| Compound | Symmetry | Case | Theory | Remark | Result |
|---|---|---|---|---|---|
| LiNiCdIn | F-43m | (110) surface, 6.8 Å film | DFT (PBE) | - | electronic DOS in a window of about ±0.2 eV centered on the Fermi energy 0.499 states/eV per atom |
| WRuO4 | No. 65 | (010) facet, slab thickness = 13.7 Å | DFT (PBEsol) | - | electronic DOS in a window of about ±0.2 eV centered on the Fermi energy 0.459 states/eV per atom |
| LaCoSi | - | (100)-oriented film, approximately 8 Å thick, indexed in the unit cell of the ordered structure | DFT (r2SCAN) | - | electronic DOS in a window of about ±0.2 eV centered on the Fermi energy 0.475 states/eV per atom |
| CuInSSe | No. 156 | - | DFT (PBEsol) | - | electronic DOS in a window of about ±0.2 eV centered on the Fermi energy 0.175 states/eV per atom; ⟨v_F⟩ 2.670 10⁵ m/s; shear modulus (VRH average) 17.03 GPa; Young's modulus (Voigt–Reuss–Hill average) 46.76 GPa; C11 82.44 GPa; C12 53.84 GPa |
| NiCu2 | - | (010)-oriented film, approx. thickness 11 Å, Al instead of the outermost Cu | DFT (PBEsol) | - | electronic DOS in a window of about ±0.2 eV centered on the Fermi energy 0.545 states/eV per atom |
| rhombohedral Sb | R-3m | (10-11) surface, 10.8 Å film | DFT (PBE) | doubtful | electronic DOS in a window of about ±0.2 eV centered on the Fermi energy 0.147 states/eV per atom |
| ScZrGa2Ge2 | No. 38 | - | DFT-LDA | - | electronic DOS in a window of about ±0.2 eV centered on the Fermi energy 0.397 states/eV per atom |
| ordered W0.5Mo0.5Te2 | No. 31 | isolated sheet, 2 monolayers | PBE+D3(BJ) | - | electronic DOS in a window of about ±0.2 eV centered on the Fermi energy 0.230 states/eV per atom |